| Compound | Space group | Case | Functional | Volume strain εV [%] |
|---|---|---|---|---|
| B2NP | P-3m1 | at 3 GPa | rVV10 | -5.444 |
| SnPb5C4Ge2 | P3m1, no. 156 | external pressure of 2 GPa | PBEsol | -2.861 |
| NiCuAl3 | P3m1, no. 156 | external pressure of 2.5 GPa | PBEsol | -1.844 |
| In2GaSeS3 | P3m1, no. 156 | external pressure of 3 GPa | PBE+D3(BJ) | -6.541 |
| ordered Cd0.5Hg0.5Te | P3m1, no. 156 | external pressure of 1 GPa | PBEsol | -2.262 |
| YbReMnSb2 | P3m1, no. 156 | external pressure of 1 GPa | PBE | -1.338 |
| CuPt-ordered Ga0.5Al0.5As | - | external pressure of 1 GPa | r2SCAN | -1.305 |
| RbPbI2Br | P4/mmm, no. 123 | external pressure of 4 GPa | PBEsol | -14.03 |
| CdSnO2 | P4mm, no. 99 | external pressure of 3 GPa | r2SCAN+D3(BJ) | -6.798 |
| Li2TaSbO6 | R3 | at 6 GPa | PBE | -3.983 |
| YAlO3 | R32, no. 155 | external pressure of 4 GPa | PBEsol | -2.131 |
| ordered Ga0.5Al0.5As0.5Sb0.5 | P3m1, no. 156 | external pressure of 1 GPa | PBEsol | -1.571 |